[DFT-HSE06] wurtzite aluminum nitride [P63mc], Be(Al)–Si(Al) pair, charge +1, spin 1/2, about Cs symmetry, nucleus: N with 3 Al at 1.89 Å, with the most spin: ¹⁴N Fermi contact hyperfine constant = 21.7 MHz, ¹⁴N dipolar HFCC A_dip (A∥ = A_iso + 2A_dip) = 35.4 MHz, ¹⁴N quadrupole coupling constant e²qQ/h = 5.80 MHz, asymmetry parameter of the electric-field-gradient (EFG) tensor = 0.00, Voronoi atomic spin population ρ = 0.770 electrons, s-projected spin magnetization within the atom's PAW sphere = 0.017 electrons